According to r2SCAN+rVV10, Ge-doped Pbcn Hf0.75Zr0.25O2 (3.12 cat.% Ge) (cell and ions relaxed to zero stress, single Hf23Zr8GeO64 SQS cell) (remark: not checked against measurements) has a shortest cell edge in the pseudocubic setting of 4.913 angstrom, a second-longest pseudocubic lattice parameter of 5.188 angstrom and a longest pseudocubic axis of 5.684 angstrom.